formula, system, functional, remark, rise of the HfCl4 (at 29.04 fs) [Å], rise of the HfCl4 (at 59.04 fs) [Å], rise of the HfCl4 (at 95.04 fs) [Å], rise of the HfCl4 (at 131.04 fs) [Å], rise of the HfCl4 (at 167.04 fs) [Å], rise of the HfCl4 (at 206.04 fs) [Å]
"initially bare amorphous HfO2, then modified (O replaced by 2 Cl: 7.5 per nm²)", "recoil ejection of HfCl4 from the surface, kick along the outward normal to the group HfCl4 as a whole with ligands that it shared with its neighbours, which has 2 Hf-Cl and 1 Cl-Hf bonds to the surface and whose Hf lies 1.39 Å below the highest atom, 1.19 nm² cell at 0 K, one trajectory after a recoil of 5.693 eV", r2SCAN molecular dynamics, a learned potential made the glass, 0.52, 1.01, 1.54, 2.04, 2.51, 3.00